DFT results

crystal & system & functional & remark & distance between Cr and its nearest neighbor O in the +6 charge state [Å] \\
\hline
ceria (CeO$_2$) & Cr$_{i}$ & HSE06 hybrid DFT & this charge state isn't settled & 1.64 \\